First-principles data

Compound, Symmetry, Functional, Result
FeCr3B2, Fmm2, r2SCAN meta-GGA, elastic stiffness constant C11 422 GPa; elastic stiffness constant C12 128 GPa; elastic stiffness constant C13 160 GPa; elastic stiffness constant C22 503 GPa; elastic stiffness constant C23 101 GPa; elastic stiffness constant C33 547 GPa
ZnCuLa, P-6m2, r2SCAN meta-GGA, unscreened Drude ħω_p 4.76 eV; minimum unscreened plasma energy over polarizations 3.88 eV; lowest plasmon frequency 12.00 eV; localised surface plasmon Q factor (−ε_1/ε_2) for 633 nm light 1.2; absorptance averaged over the solar spectrum in the opaque limit 30 %; luminous transmittance of a 10 nm thick film 40 %
TiHfMnO6, P4_2nm, r²SCAN+U, size of the spin moment per manganese atom with spin-orbit interaction included 2.62 Bohr magnetons
LuCo5P3, Pnma, r2SCAN meta-GGA, electronic density of states at the Fermi level N(E_F) 0.30 per eV per atom
Y2MoRu3, R-3m, r2SCAN meta-GGA, unscreened Drude ħω_p 4.70 eV; minimum unscreened plasma energy over polarizations 4.35 eV; lowest plasmon frequency 10.84 eV; localised surface plasmon Q factor (−ε_1/ε_2) for 633 nm light 0.01; absorptance averaged over the solar spectrum in the opaque limit 36 %; luminous transmittance of a 10 nm thick film 13 %
Al2Ir2FeTi2Mg, P-4m2, r2SCAN meta-GGA, Néel temperature T_N 559 K; magnetic ordering temperature in the mean-field approximation 705 K; Weiss temperature 155 K; magnon band width 335 meV; largest spin-wave velocity 62 km s⁻¹
C10H14ClN3O2, Cc, r²SCAN+rVV10, energy above the convex hull 156 meV/atom; cohesive energy 4.67 eV/atom; mass density 1.48 g/cm3
In4IrSr, Cmcm, r2SCAN meta-GGA, average net Bader charge per Sr atom 1.35 e; average net Bader charge per Ir atom -1.48 e; average net Bader charge per In atom 0.03 e
AlWVTi, F-43m, r2SCAN meta-GGA, magnetization M 0.03 μ_B/atom
SnAgPr, P6_3mc, r2SCAN meta-GGA, maximum ρλ over the transport axes 168 ×10⁻¹⁶ Ω m²
Sr3TaAs3O, Pnma, r²SCAN+rVV10, EFG tensor eigenvalue V_zz for Ta 10.8 ×10²¹ V/m²; asymmetry parameter of the electric field gradient at Ta 0.86; size of the Ta NMR quadrupolar coupling C_Q 831 MHz; highest zero-field quadrupole resonance frequency of the Ta nuclei 164 MHz; EFG tensor eigenvalue V_zz for O 0.26 ×10²¹ V/m²; asymmetry parameter of the electric field gradient at O 0.56
Pt3MnSr2Sb4, P-4m2, r2SCAN meta-GGA, first-neighbor distance r(Pt–Sb) 2.67 Å; first-neighbor distance r(Mn–Sb) 2.75 Å; first-neighbor distance r(Sr–Sb) 3.51 Å
Pd4SnB, Cmc21, r2SCAN meta-GGA, interband imaginary permittivity ε″ at 0.5 eV 82; interband imaginary permittivity ε″ at 0.75 eV 48; interband imaginary permittivity ε″ at 1 eV 31; interband imaginary permittivity ε″ at 1.25 eV 22; interband imaginary permittivity ε″ at 1.5 eV 22; interband imaginary permittivity ε″ at 2 eV 14
RuTi2Sr3O9, P-3m1, r2SCAN meta-GGA, first-neighbor distance r(Ti–O) 1.95 Å; first-neighbor distance r(Ru–O) 1.97 Å; first-neighbor distance r(Sr–O) 2.76 Å
MgSrSi, Pnma, r2SCAN meta-GGA, elastic stiffness constant C11 106 GPa; elastic stiffness constant C12 18.0 GPa; elastic stiffness constant C13 21.4 GPa; elastic stiffness constant C22 105 GPa; elastic stiffness constant C23 36.6 GPa; elastic stiffness constant C33 59.4 GPa
SnCs2O2, P2_12_12_1, r²SCAN+rVV10 shifted to the HSE06 gap, long-wavelength refractive index 1.98; optical dielectric constant 3.93; index of refraction at 589 nm 2.10; long-wavelength birefringence 0.044; birefringence at 589 nm 0.087; Abbe number V_d 8.7
GaIn2Ag4Ca, R-3m, r2SCAN meta-GGA, Ag 4d electron count per atom (filled states) 9.8; centroid of the occupied Ag 4d PDOS (E_F = 0) -5.28 eV; In 5s electron count per atom (filled states) 1.5; centroid of the occupied In 5s PDOS (E_F = 0) -5.59 eV; In 5p electron count per atom (filled states) 2.6; centroid of the occupied In 5p PDOS (E_F = 0) -2.71 eV
Cr2SeSCl2, Pmm2, r²SCAN+rVV10, hole mass along the b-axis 0.34 m0; m_h* (∥ a) 0.54 m0; c-axis hole effective mass 11 m0
Ir4LaBaGe4, P4/mmm, r2SCAN meta-GGA, heat of formation -0.76 eV/atom
RuLa6Te5, C2/m, r²SCAN+rVV10, modulus of rigidity 28.8 GPa; elastic modulus (E) 72.4 GPa; Poisson's ratio σ 0.26; mass density 6.52 g/cm3; K 49.9 GPa; A_U 1.1
holmium orthoaluminate perovskite, -, r2SCAN meta-GGA, electron density-of-states effective mass 2.6 m0; effective density of states at the conduction band edge at 300 K 1e+20 per cm³; energy separation between the two lowest conduction bands 0.12 eV; effective mass of a hole (m*_h) 2.2 m0; m_dh* 2.6 m0; VB effective density of states at 300 K 1.1e+20 per cm³
VRbSe2, Fddd, HSE06 hybrid DFT, calculated minimum direct band gap 1.87 eV
ZrCu2, P6/mmm, r2SCAN meta-GGA, hyperbolic bandwidth 0.00 eV; ⟨ε_2^inter⟩ (800–2500 nm) 45
MnAgKBr4, P2_1/m, r²SCAN+U+rVV10, atomic volume 29.7 Å3/atom